r²SCAN+rVV10 predicts that the reaction O-H* + Hf(MeCp)2Me(OMe) → O-Hf(MeCp)Me(OMe)* + MeCpH (first ligand exchange) on monoclinic HfO₂(1̄11) ALD starting surface with 2.3 terminal hydroxyls and 2.3 bridging hydroxyls (OH) per nm² (1.31 nm² cell) (remark: crowded by its periodic images) has a d(H–C) at the TS (bond formed) of 1.29 Å, a d(Hf–O) at the TS (bond formed) of 2.01 Å, a TS bond length of the O–H bond that is cleaved of 1.35 Å, a TS bond length r(Hf–C), shortest of 5 bonds broken in the reaction of 2.63 Å, a TS bond length r(Hf–C), longest of 5 bonds broken in the reaction of 3.63 Å and a lower bound on the imaginary vibrational wavenumber of the transition state of 814 cm^-1. r²SCAN+rVV10 predicts that the reaction O-SiMe2(NMe2)* + H → O-SiMe(NMe2)* + CH4 (ligand's removal by a hydrogen atom; following O-H* + SiMe2(NMe2)2 → O-SiMe2(NMe2)* + HNMe2; the grafted Si is bonded to one O of the surface) on α-cristobalite SiO2(101) with 4.9 single silanols per nm² (1.63 nm² cell) has a d(H–C) at the TS (bond formed) of 1.45 Å, a TS bond length of the Si–C bond that is cleaved of 2.18 Å and a lower bound on the imaginary vibrational wavenumber of the transition state of 1211 cm^-1. r²SCAN+rVV10 gives the reaction O-H* + Ru(chd)(CO)3 → O-Ru(CO)3(chd·H)* (Ru(chd)(CO)3 = tricarbonyl(1,3-cyclohexadiene)ruthenium) on Cu₂O(100) with 5.6×10¹⁴ cm⁻² bridging OH (copper native oxide model) (1.43 nm² cell) a dTS(H–C) of the bond formed in the reaction of 1.23 Å, a dTS(Ru–O) of the bond formed in the reaction of 2.79 Å, a dTS(O–H) of the bond cleaved in the reaction of 1.48 Å and a lower bound on the magnitude of the imaginary vibrational frequency at the transition state of 422 cm^-1. r²SCAN+rVV10 gives the reaction N-H* + SiMe3(NMe2) → N-SiMe2(NMe2)* + CH4 (first ligand exchange) on β-Si3N4(0001) with 6.0 NH2 and 6.0 NH per nm² (1.50 nm² cell) a d(H–C) at the TS (bond formed) of 1.64 Å, a d(Si–N) at the TS (bond formed) of 1.89 Å, a TS bond length of the N–H bond that is cleaved of 1.14 Å, a TS bond length of the Si–C bond that is cleaved of 2.45 Å and a lower bound on the imaginary vibrational wavenumber of the transition state of 752 cm^-1. r²SCAN+rVV10 predicts that the reaction O-Mg(C5H5)* + H2O → O-Mg(OH)* + CpH (co-reactant's ligand exchange; following O-H* + MgCp2 → O-Mg(C5H5)* + CpH; the grafted Mg is bonded to one O and one OH of the surface) on OH-terminated amorphous InGaZnO₄ (6.9 OH/nm²) (1.16 nm² cell) (remark: one patch of a glass that a learned potential made) has a d(H–C) at the TS (bond formed) of 1.28 Å, a d(Mg–O) at the TS (bond formed) of 1.94 Å, a TS bond length of the O–H bond that is cleaved of 1.42 Å, a TS bond length r(Mg–C), shortest of 5 bonds broken in the reaction of 2.43 Å, a TS bond length r(Mg–C), longest of 5 bonds broken in the reaction of 3.07 Å and a lower bound on the imaginary vibrational wavenumber of the transition state of 625 cm^-1. r²SCAN+rVV10 predicts that the reaction C5H5* + H* → CpH (ligand's removal by adsorbed hydrogen; following CpH → C5H5* + H*) on clean molybdenum (110) surface (1.12 nm² cell) has a d(H–C) at the TS (bond formed) of 1.49 Å, a TS bond length r(H–Mo), shortest of 3 bonds broken in the reaction of 3.01 Å, a TS bond length r(H–Mo), longest of 3 bonds broken in the reaction of 5.71 Å, a TS bond length r(C–Mo), shortest of 9 bonds broken in the reaction of 2.15 Å, a TS bond length r(C–Mo), longest of 9 bonds broken in the reaction of 4.68 Å and a lower bound on the imaginary vibrational wavenumber of the transition state of 952 cm^-1. r²SCAN+rVV10 gives the reaction NH3(g) + CH3* → NH2* + CH4(g) (exchange with a surface group; the molecule's H atom bonds to the surface group's C atom, and the rest of the molecule stays on the surface) at a surface Ga atom on otherwise clean Al0.5Ga0.5N(10-10) (a neighbouring N bears H, 1.27 nm² cell) (remark: one random arrangement of the alloy; the saddle covers only a later part of the step) a d(H–C) at the TS (bond formed) of 1.32 Å, a TS bond length of the N–H bond that is cleaved of 1.45 Å, a TS bond length of the Ga–C bond that is cleaved of 3.83 Å and a lower bound on the imaginary vibrational wavenumber of the transition state of 1087 cm^-1. r²SCAN+rVV10 gives the reaction Si-H* + Ru(PhEt)(Et-chd) → Si-Ru(Et-chd)(PhEt·H)* (Ru(PhEt)(Et-chd) = (1-ethyl-1,4-cyclohexadiene)(ethylbenzene)ruthenium) on Si(100)-(2×1):H with one H per dimer atom (1.18 nm² cell) (remark: crowded by its periodic images) a dTS(H–C) of the bond formed in the reaction of 1.67 Å, a dTS(Ru–Si) of the bond formed in the reaction of 2.47 Å, a dTS(Si–H) of the bond cleaved in the reaction of 2.57 Å and a lower bound on the magnitude of the imaginary vibrational frequency at the transition state of 689 cm^-1. r²SCAN+rVV10 gives the reaction O-H* + Ru(PhEt)(Et-chd) → O-Ru(Et-chd)(PhEt·H)* (Ru(PhEt)(Et-chd) = (1-ethyl-1,4-cyclohexadiene)(ethylbenzene)ruthenium) on hydroxylated m-ZrO₂(1̄11) with 4.5 bridging OH/nm² (1.33 nm² cell) a dTS(H–C) of the bond formed in the reaction of 1.43 Å, a dTS(Ru–O) of the bond formed in the reaction of 2.31 Å, a dTS(O–H) of the bond cleaved in the reaction of 1.32 Å and a lower bound on the magnitude of the imaginary vibrational frequency at the transition state of 1310 cm^-1. r²SCAN+rVV10 predicts that the reaction H(g) + CH3* → CH4(g) (abstraction by a radical) at a surface C atom on 4H-SiC(0001̄) (rest of the surface covered with H) (a neighbouring C bears H, 0.98 nm² cell) has a TS bond length of the new H-C bond of 1.50 Å, a C-C distance at the transition state (a bond that the reaction breaks) of 1.90 Å and a lower bound for the imaginary frequency ν‡ at the saddle point of 1278 cm^-1. r²SCAN+rVV10 predicts that the reaction C6H9* + H2O → hexyne + OH* at a full inhibitor layer of 3-hexyne (bound by hexyne → C6H9* + ½ H2; 3.2 per nm²) on Ru(0001) (clean surface) (1.57 nm² cell) has a dTS(H–C) of the bond formed in the reaction of 1.51 Å, a dTS(O–H) of the bond cleaved in the reaction of 1.18 Å, a smallest of the 7 scissile carbon–ruthenium bond distances at the transition state of 2.08 Å, a longest carbon–ruthenium distance in the transition state among the 7 such bonds broken in the reaction of 2.33 Å, a lower bound on the magnitude of the imaginary vibrational frequency at the transition state of 1160 cm^-1 and a ZPE correction to the transition-state energy, relative to the separated reactants of -0.04 eV. r²SCAN+rVV10 gives the reaction O-H* + Ru(EtCp)2 → O-Ru(EtCp)* + EtCpH (Ru(EtCp)2 = bis(ethylcyclopentadienyl)ruthenium) on a-Al₂O₃ with a surface OH coverage of 7.2 per nm² (1.11 nm² cell) (remark: one patch of a glass that a learned potential made; the slab has a lower form) a dTS(H–C) of the bond formed in the reaction of 1.12 Å, a dTS(Ru–O) of the bond formed in the reaction of 3.01 Å, a dTS(O–H) of the bond cleaved in the reaction of 1.93 Å, a smallest of the 5 scissile ruthenium–carbon bond distances at the transition state of 2.19 Å, a longest ruthenium–carbon distance in the transition state among the 5 such bonds broken in the reaction of 2.43 Å and a lower bound on the magnitude of the imaginary vibrational frequency at the transition state of 122 cm^-1. r²SCAN+rVV10 predicts that the reaction N-H* + N-AlMe2* → (N)2AlMe* + CH4 (later ligand exchange; following N-H* + AlMe3 → N-AlMe2* + CH4; the grafted Al is bonded to one N and one NH2 of the surface) on AlN(10-10), with one NH2 on each top Al and one H on each top N (0.93 nm² cell) has a d(H–C) at the TS (bond formed) of 1.36 Å, a TS bond length of the N–H bond that is cleaved of 1.39 Å, a TS bond length of the Al–C bond that is cleaved of 2.24 Å and a lower bound on the imaginary vibrational wavenumber of the transition state of 1210 cm^-1. r²SCAN+rVV10 predicts that the reaction O-H* + AlMe3 → O-AlMe2* + CH4 (first ligand exchange) on hydroxylated anatase TiO₂(001), OH_t density = 4.7 nm⁻² (t = terminal) (1.28 nm² cell) has a d(H–C) at the TS (bond formed) of 1.49 Å, a d(Al–O) at the TS (bond formed) of 1.88 Å, a TS bond length of the O–H bond that is cleaved of 1.15 Å, a TS bond length of the Al–C bond that is cleaved of 2.09 Å and a lower bound on the imaginary vibrational wavenumber of the transition state of 748 cm^-1. r²SCAN+rVV10 gives the reaction H2(g) + C2H5* → H* + C2H6(g) (exchange with a surface group; the molecule's H atom bonds to the surface group's C atom, and the rest of the molecule stays on the surface) at a surface Ga atom on otherwise unpassivated GaN(112̄0) surface (a neighbouring N bears H, 1.14 nm² cell) a d(H–C) at the TS (bond formed) of 1.53 Å, a TS bond length of the H–H bond that is cleaved of 0.98 Å, a TS bond length of the Ga–C bond that is cleaved of 2.15 Å and a lower bound on the imaginary vibrational wavenumber of the transition state of 1033 cm^-1. r²SCAN+rVV10 predicts that the reaction AsH3(g) + CH3* → AsH2* + CH4(g) (exchange with a surface group; the molecule's H atom bonds to the surface group's C atom, and the rest of the molecule stays on the surface) at a surface Ga atom on otherwise clean GaAs(111)A-2×2 (a neighbouring As bears H, 1.66 nm² cell) has a d(H–C) at the TS (bond formed) of 1.46 Å, a TS bond length of the As–H bond that is cleaved of 1.80 Å, a TS bond length of the Ga–C bond that is cleaved of 2.18 Å and a lower bound on the imaginary vibrational wavenumber of the transition state of 1129 cm^-1.